Calculated properties

gaseous CoCl2(thf) (name: dichloro(tetrahydrofuran)cobalt) was studied in binary-encounter-Bethe (BEB) theory on G0W0 levels//ωB97X-D3(BJ) (remark: not checked against measurements), where its peak value of the total electron ionisation cross-section Q_ion equals 21.6 Å² and its electron kinetic energy at the ionisation cross-section peak (E_peak) equals 82 eV.